First-principles data

Formula  Space group  Case  Theory  Remark  Result
SiH4 on Si-terminated NiSi2(111) with a preadsorbed CO density of 7.8 × 10¹⁴ cm⁻²  -  surface cell area 1.15 nm²  rev-vdW-DF2  the surface itself rearranges; the layer rearranges into a lower form than its reference; an adsorbed state may be short-lived; the layer has a lower arrangement that the search missed; the layer is metastable  sum of net atomic Bader charges over the adsorbate 0.02 e; change in surface work function after adsorption -0.10 eV; wavenumber of the stiffest harmonic adsorbate mode 2192 cm-1
a single Sn adatom on Ta(110)  -  -  GGA-PBEsol  the same calculation in r2SCAN+rVV10 missed its lab check on barriers  activation energy for adatom hopping along the easiest direction 0.261 eV
reaction [TaO(OH)4(H2O)]⁻ + C6H6O ⇌ [Ta(C6H5O)(OH)5]⁻ + H2O in aqueous solution  -  ligand, in any protonation state: phenolate  ωB97M-V/SMD//B3LYP-D4 with 12 explicit outer waters plus a DLPNO-CCSD(T) correction found without them  not checked against measurements, and ωB97M-V/SMD's mean absolute error on binding constants is 2.5 log units  log_10 K (25 °C) 0.3
amorphous phase of In-Ga-Zn-O with 3:1:1 cation stoichiometry  -  Ga atom (with a share of the trapped electrons; neighbours O at 1.89, 1.91 and 1.93 Å; nearest metal Zn at 2.43 Å; 4.11 Å from the defect) at interstitial H (charge -1; as a hydroxyl; nearest metals In at 2.6 Å, Zn at 2.8 Å, In at 2.8 Å, In at 2.9 Å and In at 3.0 Å)  r²SCAN ΔSCF  not checked against measurements; a learned potential made the glass; it may ionize in a larger cell; metals trap two of the electrons, and in HSE06 such forms are almost never as stable as charge +1; includes a lasting rearrangement of the glass; without the cell's charged background, about 0.2 eV higher per unit of positive charge  Ga 2p core-level shift (CLS) from the mean Ga binding energy in the pristine film -0.69 eV
Si vacancy near the interface of SiO2 on the (1-100) face of 4H-SiC  -  in 4H-SiC, 2.8 Å from interface 1, site coordinated by 4 C  HSE  one site in one model  total spin magnetic moment (q = -1) 3 μ_B; shortest C–C internuclear distance across the vacancy with defect charge q = -1 3.32 Å; Hirshfeld spin moment of the C atom carrying the most spin, charge state -1 0.52 μ_B
polar o-ZrO2 co-doped on the cation sublattice with Y (12.5%) and W (6.25%)  -  σ = 0, Zr26Y4W2O64 SQS (one configuration), lowest path found for P reversal of 32 f.u., no constraint on the path  r²SCAN  not checked against measurements; the path passes a structure below both polar states  activation barrier for ferroelectric switching 7.8 meV per formula unit
corundum (Al2O3)  -  Mg_Al defect, overall spin moment 2 μB when the defect charge is +1, 1 μB when it is 0  HISS  from an extrapolated curve; such barriers missed their lab check, and real ones can be far lower  Marcus-theory energy barrier to hole capture, initial charge 0 0.13 eV
near-interfacial oxygen vacancy in the HfSiO4/Si(001) system  -  lower Si(001)/HfSiO4 interface (no. 2), 0.7 Å into the amorphous HfSiO4, site bonded to 2 Hf + 1 Si  HSE  one site in one model  total spin magnetic moment (q = 0) 0.00 μ_B; smallest Si-Hf spacing across the vacancy for defect charge 0 3.06 Å
pristine (110) facet of AlAs  -  reaction Si2H6(g) → SiH3* + SiH3* (dissociative adsorption; SiH3 goes to the Al atom and SiH3 to the As atom) at two bonded surface atoms (bare Al and bare As), 1.36 nm² supercell  r²SCAN+rVV10  -  vibrational zero-point contribution to the energy barrier from the adsorbed state -0.04 eV; zero-point energy of the transition state relative to that of the isolated reactants -0.01 eV; vibrational zero-point contribution to the adsorption energy ΔE_ads in the pre-reaction complex 0.04 eV; ZPE correction to ΔE_r, separated reactants → product 0.02 eV
OH-terminated α-cristobalite SiO2(101) with 4.9 OH nm⁻² as single silanols  -  reaction B-O-H* + AlMe3 → B-O-AlMe2* + CH4 (next cycle's ligand exchange; following O-H* + BCl3 → O-BCl2* + HCl and then O-BCl2* + H2O → O-BCl(OH)* + HCl and then O-BCl(OH)* + H2O → O-B(OH)2* + HCl; the grafted B is bonded to one O of the surface), 1.63 nm² supercell  rev-vdW-DF2//r²SCAN+rVV10  not checked against measurements; other bonds change too  ΔE_rxn (separated reactants → separated products) -2.52 eV; reaction energy ΔE_r before product desorption, referenced to the separated reactants -2.68 eV; desorption energy E_des of the gaseous product 0.16 eV
bare GaN(10-10) surface  -  band of the Ga-Cl stretch of Cl bonded to Ga (one mode per cell) at the reacting site after the step MoO2Cl2 → MoO2Cl* + Cl*, cell area 1.0 nm²  GGA-PBEsol  the product may have lower forms  harmonic vibrational wavenumber ν̃ 393 cm-1
bare GaAs(110) surface  -  N atom (in N2, which has no bond to the surface; bonded to N; one of 2 alike) of reacted N2O (split into N2 (with no bond to the surface) and O (on Ga)), coverage 0.74 × 10¹⁴ cm⁻²  r²SCAN+rVV10  other products may be lower  bond distance R(N–N) 1.09 Å; vertical position with respect to the top non-H surface atom prior to adsorption 1.5 Å
amorphous In-Ga-Zn oxide (In:Ga:Zn = 10:1:1)  -  O atom (bonded to 3 In and 1 Ga; to 4 In without the defect; 2.27 Å from the defect) at an O vacancy holding two H (charge 0; as two H on metals; the missing O was bonded to 2 Ga and 1 Zn; nearest metals Ga at 1.6 Å, Ga at 2.1 Å, Zn at 2.1 Å, Ga at 3.2 Å and In at 3.5 Å)  r²SCAN  not checked against measurements; a learned potential made the glass; includes a lasting rearrangement of the glass; with the core hole its sign may differ  initial-state O 1s core-level binding energy shift relative to the O average in the defect-free film -0.10 eV; O 1s BE shift (initial state only, same atom, defective minus pristine) 0.14 eV
H interstitial in the interfacial region of amorphous SiO2 on the (-201) surface of β-Ga2O3  -  5.2 Å into the β-Ga2O3 from interface 2, bonded to 1 O at charge +1, bonded to 2 Ga at charge -1, Fermi level at the VBM of β-Ga2O3, against H2 molecules  HSE  one site in one model; not checked against measurements  formation energy of the defect with charge q = +1 -2.73 eV; formation energy of the defect with charge q = -1 5.09 eV
sphalerite (ZnS)  -  Si_i defect  r²SCAN with HSE06 band edges  a lower state may be missing; the host's gap may be too narrow  trap level E_t − E_v (0/−) 2.87 eV; trap depth E_c − E_t (0/−) 0.50 eV
dissociation of adsorbed SiH2F2 into adsorbed SiHF2 and H on the Si/Ti-terminated Ti5Si3(0001) surface  -  -  rev-vdW-DF2  this method missed its lab check; the program warned about an electronic state  intrinsic activation energy of the surface step, from the adsorbed reactant 0.78 eV; transition-state energy referenced to the vapor-phase reactant -1.57 eV
GaSb (F-43m) with 6.25% of the Ga atoms replaced by Mg (1.1×10²¹ cm⁻³)  -  neutral dopant repeated periodically, cell clamped at the dopant-free r2SCAN+rVV10 lattice, SO coupling ignored  HSE06 on r²SCAN geometries  not checked against measurements  number of free holes contributed by each dopant atom 1; computed undoped band-gap energy E_g0 0.838 eV
N-doped amorphous Ga-Zn-O (one N_O, Ga:Zn = 1:1)  -  site mean  DD-PBE0  a learned potential made the glass; not checked against measurements, and a related check on crystals missed; a single hole may be bound too weakly  effective U parameter (correlation energy) 0.44 eV
shorted capacitor of polar (Pca21) Hf0.5Zr0.5O2 (001) on Ti-ended TiN(111) and under Ta-ended TaN(111)  -  8 cation planes thick, ordered alloy, rock-salt TiN and rock-salt TaN strained to fit the film, abrupt single-domain model, polarization counted from cubic fluorite, polarized away from the top interface, planes counted from the interface that the polarization points away from  r²SCAN+rVV10  not checked against measurements; an electrode reconstructed; the film became distorted at an interface  local density of states at the Fermi energy in cation plane 1 0.28 per eV per cation; local density of states at the Fermi energy in cation plane 2 0.016 per eV per cation; local density of states at the Fermi energy in cation plane 3 0.0019 per eV per cation; local density of states at the Fermi energy in cation plane 4 0.00033 per eV per cation; local density of states at the Fermi energy in cation plane 5 0.0011 per eV per cation; local density of states at the Fermi energy in cation plane 6 0.014 per eV per cation
Si-H cleavage, SiH2(GeH3)-H cluster for SiGe, OH⁻ with N(CH3)4⁺, aqueous  -  3 additional explicit water molecules, 1 M preassociated etchant, associative pathway  ωB97M-V/SMD//B3LYP-D4  this method missed its lab check  E_elec(PC) rel. to isolated reactants -99.1 kJ mol⁻¹
gaseous SiEt(NMe2)2  -  name: bis(dimethylamido)(ethyl)silicon  G0W0@ωB97X-D3(BJ)//ωB97X-D3(BJ)  not checked against measurements  negative of the energy of occupied level 7 relative to vacuum, counted from the highest, degenerate levels grouped 11.1 eV; negative of the energy of occupied level 8 relative to vacuum, counted from the highest, degenerate levels grouped 12.2 eV; negative of the energy of occupied level 9 relative to vacuum, counted from the highest, degenerate levels grouped 12.4 eV; negative of the energy of occupied level 10 relative to vacuum, counted from the highest, degenerate levels grouped 13.0 eV; negative of the energy of occupied level 11 relative to vacuum, counted from the highest, degenerate levels grouped 13.7 eV; negative of the energy of occupied level 12 relative to vacuum, counted from the highest, degenerate levels grouped 13.8 eV
amorphous InGaZnO4 with 6.9 OH/nm²  -  band of the bend of OH bonded to Ga and In (the highest in wavenumber of 3 such; one mode per cell) at the reacting site after the step O-H* + O-SiH2(NEt2)* → (O)2SiH2* + HNEt2 (earlier: SiH2(NEt2)2 binds at O-H and loses NEt2 as HNEt2), cell area 1.2 nm²  r²SCAN+rVV10  such values missed their lab check in r2SCAN+rVV10; one small patch, and a learned potential made the glass; the product may have lower forms  harmonic vibrational wavenumber ν̃ 1074 cm-1; vibrational wavenumber in the harmonic approximation with hydrogen exchanged for deuterium 791 cm-1
TaN  P-6m2  (10-10) cleavage through a layer of substitutional Mn on Ta sites, WC-type, Mn at 2.95 atoms/nm² (1 per 4 primitive cells of the plane), neutral cell, cleavage between planes 1.70 Å apart, N outermost on one fracture face and Ta on the other  r²SCAN  r2SCAN probably overstates the clean faces' magnetism  largest local moment μ_max for a cleavage gap opened by 2.2 Å without relaxation 3.73 μ_B; largest magnetic moment on any atom after complete rigid separation 3.76 μ_B
amorphous HfO2 bearing 6.7 fluorine atoms per square nanometer  -  F atom (bonded to Hf of the surface) of intact adsorbed ClF3, coverage 0.84 × 10¹⁴ cm⁻²  r²SCAN on r²SCAN+rVV10 geometries  one small patch, and a learned potential made the glass; the surface is metastable, as it has a lower form; partly dissociated, with a bond stretched by over 18%; at best metastable, as a reacted form is lower  Bader charge on F in the ground state -0.65 e; Bader charge on core-ionised F, counting the hole's positive charge 0.00 e; core-hole-induced increase in the adsorbate's Bader electron count (overestimates CT) 0.23